clean Co(0001), surface Co atom (bonded to 9 Co, and to C of the adsorbate; 0.1 Å above the adsorbate-free surface's top heavy atom; one of 5 alike) beside the adsorbed product of the step Ru(dmbd)(CO)3 → Ru(dmbd)(CO)2* + CO* (dmbd = 2,3-dimethylbutadiene), adsorption density 1.19 nm⁻² by r²SCAN ΔSCF on r²SCAN+rVV10 geometries (remark: its lab check passed, but had no case like this; the product may have lower forms; about the mean of a spin-split line) => ΔEB(Co 2p3/2) relative to the substrate line -0.10 eV, initial-state Co 2p3/2 chemical shift referenced to the substrate signal -0.13 eV, final-state term of ΔEB(Co 2p3/2) relative to the substrate peak 0.03 eV
reaction Mo((CH3)3CN)2(N(CH3)2)2(NH2)* → Mo((CH3)3CN)2(HN(CH3)2)(N(CH3)2)(NH)* on Mo/N-terminated β-Mo2N(001) by r²SCAN+rVV10//rev-vdW-DF2 (remark: the same calculation in rev-vdW-DF2 missed its lab check; the program warned about an electronic state; a much lower path may exist) => activation barrier relative to the adsorbed reactant 2.40 eV
hcp Ru(10-13) with a flat, clean surface, cut with its top layer 0.20 Å above the next, primitive surface cell by LAK + Boltzmann transport (remark: the same calculation in r2SCAN missed its lab check) => non-specularity 1 − p of electron scattering (0 if specular) 0.608, ⟨Δρ·d⟩ per surface, average over current directions, thick film 5.82 μΩ cm nm, dρ/d(1/t) per surface in the thick-film limit, J ∥ [1-210] 3.17 μΩ cm nm, dρ/d(1/t) per surface in the thick-film limit, J ∥ [30-3-2] 8.47 μΩ cm nm, surface diffuseness 1 − p of the unrelaxed structure (0 = fully specular) 0.637, resistivity increase due to surface scattering times film thickness, per surface, for thick films with specularity set to zero 9.57 μΩ cm nm
all-amorphous HfO2-on-InGaZnO4 stack, O atom (bonded to 2 Zn at 1.85 to 1.87 Å and 1 In at 2.01 Å; 3.8 Å from the defect's centre; at the interface) at an O vacancy with added F (charge +1; 0.8 Å into the amorphous InGaZnO4 from the interface) in a stack by r²SCAN ΔSCF on HSE06 geometries (remark: atoms' shifts narrowly missed their lab check; one small model of the interface; includes a wider rearrangement of the stack; atoms move off their sites) => O 1s binding energy shift relative to the average inside the defect-free amorphous InGaZnO4 -0.37 eV
polar o-ZrO2 co-doped on the cation sublattice with La (6.25%) and Nb (6.25%), fully relaxed, single Zr28La2Nb2O64 SQS by r²SCAN+rVV10 => average Bader charge of La 2.15 e, average Bader charge of Zr 2.69 e, average Bader charge of Nb 2.87 e, average Bader charge of O -1.33 e
SiH4 adsorbed on bare 4H-SiC(11-20), coverage 0.93 per nm², reacted: split into SiH3 (on C) and H (on Si), 1 Si-H bond opened by RPBE-D3//r²SCAN+rVV10 (remark: the same calculation in r2SCAN+rVV10 missed its lab check; other products may be lower) => reactive adsorption energy E_ads vs. gas-phase adsorbate (more negative = stronger binding) -2.65 eV
the gas-phase silylation TiCpCl3 + SiH4 → Ti(SiH3)CpCl2 + HCl by transition-state theory with Eckart tunneling on ωB97M-V//ωB97X-D3(BJ) (remark: not checked against measurements) => decadic logarithm of the reaction rate constant in cm³ per molecule per second at 100 °C in the high-pressure limit -40.6, decadic logarithm of the reaction rate constant in cm³ per molecule per second at 200 °C in the high-pressure limit -34.9, decadic logarithm of the reaction rate constant in cm³ per molecule per second at 300 °C in the high-pressure limit -31.2, decadic logarithm of the reaction rate constant in cm³ per molecule per second at 400 °C in the high-pressure limit -28.5
c-In2O3, Sn–N complex (Sn_In–N_O), charge 0, on the In site with 6 O at 2.18 Å, atom: In with 1 N at 2.12 Å and 5 O at 2.17 to 2.27 Å, 2.1 Å from the defect by HSE06 ΔSCF on r²SCAN geometries (remark: such values missed their lab check, which had only other elements) => In 3d binding energy shift with respect to the corresponding site in the pristine bulk -0.32 eV, In 3d BE shift referenced to the mean over In sites in the pristine host -0.31 eV
the aqueous reaction Si(OH)(NH2)2(NHSiH3) + H2O → SiH3(NH2) + Si(OH)2(NH2)2, undissociated molecules at 1 mol/L in pure water, no explicit solvent by LC-ωPBE-D3(BJ)/SMD//B3LYP-D4 (remark: checked against only a few measurements) => ΔG at 25 °C -36.2 kJ mol⁻¹
α-cristobalite SiO2(101) surface with 2.4 trimethylsiloxy groups/nm² and 2.4 OH/nm², etch step (*O)Si(CH3)3 + HCl(g) + H2O(g) → (*O)SiCl(CH3)2 + CH4(g) + H2O(g) (HCl replacing CH3, with H2O as the proton's relay), simulation cell with a 1.63 nm² cross-section parallel to the surface by ωB97M-V//r²SCAN+rVV10 with a CCSD(T) cluster correction (remark: not checked against measurements) => co-adsorption energy of both molecules before reaction (negative if bound) -1.10 eV, reaction energy from the separated reactants to the separated products -1.23 eV, reaction energy from the separated reactants to the adsorbed products, before desorption -1.74 eV, total desorption energy of both gaseous products 0.51 eV
C in Fd-3m, cleavage on the (100) plane, cut between atomic planes 0.89 Å apart by DFT-r2SCAN (remark: on a k-mesh that may miss the band edges) => calculated band gap at a rigid opening of 1.05 Å 0.00 eV, calculated band gap at a rigid opening of 1.4 Å 0.00 eV, calculated band gap at a rigid opening of 1.9 Å 0.00 eV, calculated band gap at a rigid opening of 2.6 Å 0.00 eV, calculated band gap at a rigid opening of 3.6 Å 0.00 eV
SiHCl3* → SiCl3* + H* on Co/Si-terminated CoSi(100) by RPBE//rev-vdW-DF2 (remark: not checked against measurements; a pose with a barely broken bond is lower) => reaction energy with each species adsorbed separately -0.65 eV
Si, C–Sb complex (C_i–Sb_Si), charge 0, spin 1/2, about Cs symmetry, nucleus: Si with 1 C at 1.80 Å and 3 Si at 2.33 to 2.41 Å, 3.08 Å from the atom with the most spin by DD-PBE0 on HSE06 geometries => net unpaired spin inside the atomic Voronoi polyhedron 0.015 electrons
non-crystalline In–Ga–Zn oxide with [In]:[Ga]:[Zn] = 2:1:2, O atom (bonded to 1 In, 1 Ga and 1 Zn; 1.57 Å from the defect) at interstitial H (charge -1; as a hydroxyl; nearest metals Zn at 2.3 Å, Ga at 2.5 Å, Ga at 2.5 Å, Zn at 2.6 Å and Zn at 2.8 Å) by HSE06 on r²SCAN geometries (remark: such values missed their lab check; a learned potential made the glass; metals trap two of the electrons, and in HSE06 such forms are almost never as stable as charge +1) => ¹⁷O quadrupole coupling C_Q (eQV_zz/h) -3.66 MHz
rutile TiO2 supercell (8 formula units) containing 1 oxygen vacancy and 2 Al substituting for Ti, most energetically favorable configuration examined, (100) film with +2% biaxial misfit strain, symmetry P1 by r²SCAN+rVV10 (remark: not checked against measurements) => average Al–ligand bond length 1.885 angstrom, length of the shortest bond to any aluminum atom 1.791 angstrom, effective coordination number of Al 5.4, maximum displacement d_max of Al from its ideal site 0.30 angstrom, average Ti–ligand bond length 1.935 angstrom, length of the shortest bond to any titanium atom 1.759 angstrom
gaseous V(O)H3, name: trihydridooxovanadium by ωB97X-D3(BJ) => ZPVE 0.625 eV, minimum harmonic frequency ω_min 579 cm-1, highest vibrational frequency in the harmonic approximation 1925 cm-1
CF3CO adsorbed on Rh(111) with an O precoverage of 6.0 nm⁻², 1.01 nm² of surface per periodic cell by rev-vdW-DF2 => net Bader charge of the adsorbate -0.38 e, adsorbate-induced work function change 0.21 eV, wavenumber of the stiffest harmonic adsorbate mode 1320 cm-1
W in Im-3m, free-standing 1.12 nm thick (110) film, 5 atomic layers, 300 K, current along [1-1-1] by RPBE on rescaled r²SCAN geometries (remark: not checked against measurements) => ballistic-limit G/W 16.8 G₀/nm, specific ballistic conductance Gb/A 1.15 ×10¹⁵ S/m², specific ballistic conductance (G/A) divided by its bulk value 1.34, electrical conductivity normalized to the bulk value for the same constant relaxation time 1.02
the gas-phase reaction GeH3(OiPr) → GeH4 + Me2CO by PBE0-D3(BJ) (remark: not checked against measurements) => HTS − H_reactants at 298 K, single step 244.7 kJ mol⁻¹, single-step entropy of activation, ΔS‡, at 298 K and 1 bar -13 J/(mol K)
the reaction Si2H6* → SiH3SiH2* + H* on Ni/Si-terminated NiSi(111) precovered with 2.6 Si per nm², 1.16 nm² cell by rev-vdW-DF2 (remark: not checked against measurements) => reaction energy with each species adsorbed separately -0.78 eV
monolayer ZrSe2 on a polar monolayer of α-In2Se3-type Ga2Se3, 1×1 on 1×1 cells, the polar layer strained to fit, the polar layer's dipole towards ZrSe2, which lies on its fourfold side by HSE06 on r²SCAN+rVV10 geometries (remark: not checked against measurements) => E_VBM(ZrSe2) − E_VBM(polar layer) -0.829 eV, top of the ZrSe2 valence band referred to the vacuum level under the polar layer -7.488 eV, ΔEC (ZrSe2 − polar layer) -1.609 eV, conduction band edge Ec of ZrSe2 with respect to the vacuum level beneath the polar layer -6.301 eV
reaction 2 Ru(s) + B2H6(g) → 2 RuB(s) + 3 H2(g) by rev-vdW-DF2 (remark: not checked against measurements) => electronic reaction energy ΔEr -1.41 eV, Gibbs reaction energy at 200 °C, all gases at 1 bar each -2.73 eV, Gibbs reaction energy at 300 °C, all gases at 1 bar each -2.93 eV, Gibbs reaction energy at 400 °C, all gases at 1 bar each -3.14 eV
HBr(ads) on clean Mo(110), molecularly adsorbed at 0.89 per nm² by rev-vdW-DF2 (remark: the same calculation in r2SCAN+rVV10 missed its lab check; at best metastable, as a reacted form is lower in r2SCAN+rVV10) => E_ads (negative for stable adsorption) -0.52 eV
MoOCl4 adsorbed on amorphous HfO2 with 6.7 OH per nm², coverage 0.84 per nm², intact by HSE06-D3//r²SCAN+rVV10 (remark: not checked against measurements; one small patch, and a learned potential made the glass; at best metastable, as a reacted form is lower in r2SCAN+rVV10; a bond of the surface opens) => E_ads (negative for stable adsorption) -2.27 eV